Simulation summary

Crystal; Space group; System; Method; Remark; Result
amorphous InGaZnO_x (In/Ga/Zn molar ratio 3/2/1); -; "O atom (bonded to 3 In and 1 Ga; 3.71 Å from the defect) at an O vacancy holding one H (charge -1; as H on metal; the missing O was bonded to 1 In, 2 Ga and 1 Zn; nearest metals Ga at 1.8 Å, In at 1.9 Å, Ga at 2.3 Å, Zn at 2.3 Å and Ga at 3.5 Å)"; r²SCAN; "such values missed their lab check; a learned potential made the glass; metals trap two of the electrons, and in HSE06 such forms are almost never as stable as charge +1; the sign means little, as η is near 1"; "¹⁷O quadrupolar coupling constant C_Q 1.47 MHz; electric-field-gradient (EFG) asymmetry η 1"
dehydrated a-SiO₂ surface carrying free OH groups (1.4 per nm²) alongside strained, exposed Si atoms; -; O atom (bonded to C and Si, and to Si of the surface) of intact adsorbed Si(OEt)4, coverage 0.69 × 10¹⁴ cm⁻²; r²SCAN ΔSCF on r²SCAN+rVV10 geometries; "not checked against measurements; one small patch, and a learned potential made the glass; the surface is metastable, as it has a lower form; at best metastable, as a reacted form is lower"; "O 1s XPS chemical shift with respect to gaseous tetraethyl orthosilicate (O bonded to C and Si) 2.28 eV; initial-state part of the O 1s shift (relative to O bonded to C and Si in gaseous Si(OEt)4) 3.27 eV; final-state (screening) part of the O 1s shift (relative to O bonded to C and Si in gaseous Si(OEt)4) -0.99 eV"
polar orthorhombic ZrO₂ (space group Pca2_1) with 6.25% of the cations replaced by Mg and 6.25% by W; -; zero stress, single Zr₂₈Mg₂W₂O₆₄ SQS, single domain, axis 1 ∥ long axis, axis 3 ∥ P (fluorite reference); LDA; not checked against measurements; "d33 -3.5 pm/V; d31 -2.2 pm/V; d32 -2.4 pm/V; d15 -2.6 pm/V; d24 9.8 pm/V; effective thin-film piezoelectric constant d33,f, clamped in plane, along c -5.04 pm/V"
GeTe; #160; polar rhombohedral, pulled along [21̄1̄3], all other stress components relaxed to zero; r²SCAN; -; "shortest Ge–Te bond length at peak stress among bonds present in the unstrained crystal 2.78 Å; largest separation of initially neighbouring germanium and tellurium atoms at the highest stress reached 3.64 Å"